| Crystal | Symmetry | Case | Method | Remark | Result |
|---|---|---|---|---|---|
| Ag₂Al | P6̄2m | - | HISS | doubtful: differences from other cells or methods may come from unequal k-meshes, smearings or other settings | N(E) within ~0.2 eV of EF 0.230 states/eV per atom |
| HfFe₅ | F4̄3m | +2.4% axial strain in the [110] direction | DFT-LDA | - | N(E) within ~0.2 eV of EF 0.974 states/eV per atom; spin polarisation near the Fermi level -23.83 %; maximum local spin moment 2.769 Bohr magnetons |